Computed values

With r²SCAN+rVV10, we obtain for Ba2AsI (R-3m) a total magnetic moment per atom of 0.0 μ_B/atom.
Calculations on NaMo3S3 (C2/m) with r²SCAN+rVV10 yield a total magnetic moment per atom of 0.0 μ_B/atom.
Calculations on LiCaAuSn (F-43m) with GGA-PBEsol yield a total magnetic moment per atom of 0.0 μ_B/atom.
Calculations on C40 TiSi2 with r²SCAN yield a total magnetic moment per atom of 0.0 μ_B/atom.
With r²SCAN, we obtain for Sr2HgMoO6 (C2/m) a total magnetic moment per atom of 0.0 μ_B/atom.
Calculations on KIO3 (Cc) with r²SCAN+rVV10 yield a total magnetic moment per atom of 0.0 μ_B/atom.
With r²SCAN, we obtain for LiTl (Pm-3m) a total magnetic moment per atom of 0.0 μ_B/atom.
With r²SCAN+rVV10, we obtain for BaBr2 (Amm2) a total magnetic moment per atom of 0.0 μ_B/atom.
Calculations on Cs3BiO3 (P213) with r²SCAN+rVV10 yield a total magnetic moment per atom of 0.0 μ_B/atom.
Calculations on Cs2TeO3 (P321) with r²SCAN+rVV10 yield a total magnetic moment per atom of 0.0 μ_B/atom.
Calculations on Sc2CF2 (P-3m1) with r²SCAN yield a total magnetic moment per atom of 0.0 μ_B/atom.
With HSE, we obtain for NaLiSnTeO6 (R3) a total magnetic moment per atom of 0.0 μ_B/atom.
Calculations on LiNiSb (P-3m1) with GGA-PBEsol yield a total magnetic moment per atom of 0.0 μ_B/atom.
Calculations on LiSr2PdH5 (P4mm) with r²SCAN yield a total magnetic moment per atom of 0.0 μ_B/atom.
With r²SCAN+rVV10, we obtain for alpha-Na2MgPb a total magnetic moment per atom of 0.0 μ_B/atom.
With r²SCAN, we obtain for Tl3PO4 (P63) a total magnetic moment per atom of 0.0 μ_B/atom.